Calculated properties

1. Fe3Co2NiGe3 (Amm2): DFT (r2SCAN) E_f 0.0 eV/atom
2. monoclinic La2SiO5: DFT (r2SCAN) E_f -3.6 eV/atom
3. Fe6Co6NiPt (Amm2): SevenNet-0 (machine-learned potential) E_f 0.0 eV/atom
4. SeS7 (P1): PBEsol+D3 (remark: doubtful: it includes the strain energy of another functional's geometry) E_f -0.1 eV/atom
5. Sc3SiN (P4/mbm): DFT (r2SCAN) E_f -1.3 eV/atom
6. Ru3GeSi2 (P4/mmm): hybrid DFT (HSE06) (remark: doubtful: it includes the strain energy of another functional's geometry) E_f -0.7 eV/atom
7. La3Al4Sn2 (C2/m): DFT (r2SCAN) E_f -0.7 eV/atom
8. Ta2VMn2Co (Cmcm): rSCAN (remark: doubtful: it includes the strain energy of another functional's geometry) E_f -0.1 eV/atom
9. AgCu4Al2 (I4/mmm): vdW-DF2 (remark: doubtful: it includes the strain energy of another functional's geometry) E_f 0.0 eV/atom
10. SiCO4 (P1): WC (remark: doubtful: it includes the strain energy of another functional's geometry) E_f -1.8 eV/atom
11. KNa3OBr2 (Immm): MACE-MPA-0 (machine-learned potential) E_f -1.5 eV/atom
12. NiCu2Zn3 (P-3m1): hybrid DFT (HSE06) (remark: doubtful: it includes the strain energy of another functional's geometry) E_f -0.1 eV/atom
13. Y3Cu2AgAl3 (P-6): PET-MAD-S 1.6 (machine-learned potential) E_f -0.5 eV/atom
14. KRb5Au2Br4 (C2/m): MACE-MPA-0 (machine-learned potential) E_f -1.3 eV/atom
15. CaAuZn3 (Cmcm): SevenNet-0 (machine-learned potential) E_f -0.4 eV/atom
16. ordered AgAlS0.5Se1.5 (C2): DFT-PBEsol E_f -0.6 eV/atom